First-principles data

Calculations on monoclinic P21/c HfO2 with 12.5% of the cation sites substituted by Mo and 6.25% left vacant for charge compensation (zero external stress, random alloy modelled by one Hf26Mo4O64 SQS) with r2SCAN+rVV10 (remark: not checked against measurements) yield a mean high-frequency relative permittivity of 4.87. Calculations on Ce-doped tetragonal ZrO2 (P42/nmc) with 6.25% of the cation sites substituted (in-plane lattice fixed to the polar phase's (001) plane at +2% biaxial strain, most stable orientation of this phase, one Zr30Ce2O64 special quasirandom structure) with DFT-r2SCAN (remark: not checked against measurements; the tetragonal cell is distorted, and is tetragonal only on average) yield a mean high-frequency relative permittivity of 4.92. Calculations on P42/nmc-phase HfO2 whose cation sites are 6.25% Nd and whose O sites are 1.56% vacant, the vacancies compensating the dopant (in-plane lattice fixed to the polar phase's (111) plane at +2% biaxial strain, most stable orientation of this phase, one Hf30Nd2O63 special quasirandom structure) with DFT-PBEsol (remark: not checked against measurements; the tetragonal cell is distorted, and is tetragonal only on average) yield a mean high-frequency relative permittivity of 5.06. With DFT-r2SCAN, we obtain for polar o-ZrO2 with 6.25% of the cations replaced by Zn and 3.12% of the O sites left vacant as compensation (zero external stress, random alloy modelled by one Zr30Zn2O62 SQS) (remark: not checked against measurements) a mean high-frequency relative permittivity of 4.93.